crystal	symmetry	system	functional	remark	result
ZnTe with a CdTe content of 1% and arsenic doping of 10^17.5 cm⁻³, for a growth temperature of 950 °C and an anion share of 0.5	-	-	r2SCAN	an upper limit	decimal logarithm of the compensation charge density in cm⁻³ 12
PaO2	Fm-3m	(111) surface	DFT-PBE	-	vacuum work function 2.65 eV
NaBa4B3N6	Im-3m	-	DFT-HSE06	-	calculated E_g 3.21 eV
SiC: 4H-SiC with 3 C and 1 O added, and 2 Si removed, structure b513d5	-	-	PBEsol	-	net change in energy since the start -6.56 eV